{"formula": "copper silicide (Cu7Si2)", "sg": "P-3m1", "xc": "HSEsol", "calculated VBM–CBM gap [eV]": 0.00}
{"formula": "Ge1 Si7 Sn8", "sg": "P-4", "xc": "WC", "remark": "doubtful: the gap is so narrow that the bands may be crossed or inverted", "calculated VBM–CBM gap [eV]": 0.10}
{"formula": "antiperovskite Ti3InN", "case": "+1% biaxial strain in the (001) plane", "xc": "PBEsol+DMFT", "calculated VBM–CBM gap [eV]": 0.00}
{"formula": "C1 Si4 Sn3", "sg": "Pmm2", "xc": "HSE", "calculated VBM–CBM gap [eV]": 0.00}
{"formula": "tungsten iron boride (W2FeB2)", "sg": "P4/mbm", "xc": "LAK", "calculated VBM–CBM gap [eV]": 0.00}
{"formula": "Al2 Ge2 O7", "sg": "P43212", "xc": "GGA-PBEsol", "calculated VBM–CBM gap [eV]": 3.33}
{"formula": "AlB2-type NbB2", "sg": "P6/mmm", "case": "+2.25% shear strain between [1-100] and [11-20]", "measured": "unstrained NbB2 (AlB2 type, P6/mmm): band gap 0 eV (a metal, no gap)", "xc": "PBEsol+DMFT", "calculated VBM–CBM gap [eV]": 0.00}
{"formula": "tin mercury selenide (SnHg3Se4)", "sg": "I-42m", "case": "+2% uniaxial strain along [100], other dimensions held", "xc": "HSE", "calculated VBM–CBM gap [eV]": 0.76}
{"formula": "AgAlTiTe4", "sg": "I-4", "case": "on the lattice of AgAlSnTe4", "xc": "HSE", "calculated VBM–CBM gap [eV]": 1.44}
{"formula": "Ag3 B1 Ga2 O12 Zn6", "sg": "I222", "case": "+0.75% biaxial strain in the (010) plane", "xc": "HSE", "calculated VBM–CBM gap [eV]": 1.69}
{"formula": "Nb6MoPd intermetallic", "sg": "Cmmm", "xc": "GGA-PBEsol", "calculated VBM–CBM gap [eV]": 0.00}
{"formula": "Li3N", "sg": "Pm-3m", "measured": "Li3N (P6/mmm): band gap 2.2 eV (300 K)", "xc": "HSE", "calculated VBM–CBM gap [eV]": 1.75}